band alignment (HSE06, as a correction to r²SCAN) predicts that a (10-10)-oriented surface of InAlO<sub>3</sub> in P6<sub>3</sub>/mmc, hexagonal has a ΔE<sub>c</sub> vs cubic SiC (HSE06) of 1.49 eV, a valence-band discontinuity ΔE<sub>v</sub> seen by holes from cubic SiC (HSE06 hybrid functional) of 0.39 eV and a minimum band offset relative to cubic SiC at the most stable surface (HSE06) of 0.39 eV.
band alignment (HSE06, as a correction to r²SCAN) predicts that a (001)-oriented surface of LuTiO<sub>3</sub>Br in C2/m, monoclinic has a ΔE<sub>c</sub> vs cubic SiC (HSE06) of 0.33 eV, a valence-band discontinuity ΔE<sub>v</sub> seen by holes from cubic SiC (HSE06 hybrid functional) of 1.68 eV and a minimum band offset relative to cubic SiC at the most stable surface (HSE06) of 0.33 eV.
band alignment (HSE06, as a correction to r²SCAN) gives the (11-1) surface of V2O3(SeO4)2 in C2/c a ΔE<sub>c</sub> vs cubic SiC (HSE06) of -1.99 eV, a valence-band discontinuity ΔE<sub>v</sub> seen by holes from cubic SiC (HSE06 hybrid functional) of 3.50 eV and a minimum band offset relative to cubic SiC at the most stable surface (HSE06) of -1.99 eV.
band alignment (HSE06, as a correction to r²SCAN) predicts that a (101)-oriented surface of TlV<sub>2</sub>SbO<sub>8</sub> in Pnma, orthorhombic has a ΔE<sub>c</sub> vs cubic SiC (HSE06) of 0.73 eV, a valence-band discontinuity ΔE<sub>v</sub> seen by holes from cubic SiC (HSE06 hybrid functional) of 1.40 eV and a minimum band offset relative to cubic SiC at the most stable surface (HSE06) of 0.73 eV.
band alignment (HSE06, as a correction to r²SCAN) predicts that a (111)-oriented surface of ordered Hf<sub>0.5</sub>Ti<sub>0.5</sub>O<sub>2</sub> in P2<sub>1</sub>2<sub>1</sub>2, orthorhombic (remark: about 0.6 eV less on a face of like energy) has a ΔE<sub>c</sub> vs cubic SiC (HSE06) of 0.26 eV and a minimum band offset relative to cubic SiC at the most stable surface (HSE06) of 0.26 eV.
band alignment (HSE06, as a correction to r²SCAN) predicts that a (110)-oriented surface of InGa<sub>2</sub>AlO<sub>6</sub> in C2/c, monoclinic (remark: about 0.4 eV less on a face of like energy) has a ΔE<sub>c</sub> vs cubic SiC (HSE06) of 0.26 eV and a minimum band offset relative to cubic SiC at the most stable surface (HSE06) of 0.26 eV.
band alignment (HSE06, as a correction to r²SCAN) gives the (01-1) surface of Ca5Ge3O11 in P-1 a ΔE<sub>c</sub> vs cubic SiC (HSE06) of 2.93 eV, a valence-band discontinuity ΔE<sub>v</sub> seen by holes from cubic SiC (HSE06 hybrid functional) of 0.03 eV and a minimum band offset relative to cubic SiC at the most stable surface (HSE06) of 0.03 eV.
band alignment (HSE06, as a correction to r²SCAN) gives a (110)-oriented surface of cubic Pb<sub>2</sub>MgTeO<sub>6</sub> (remark: about 1.2 eV more on a face of like energy; the crystal distorts in a learned potential) a ΔE<sub>c</sub> vs cubic SiC (HSE06) of 1.59 eV.